DFT-r2SCAN run on Ag7MnTiV7O8F32 (P1) finished: formation enthalpy = -2.55 eV atom⁻¹
DFT-r2SCAN run on Pb3CuSiSe4Br3 (P63), (10-10) surface finished: ionization energy = 5.60 eV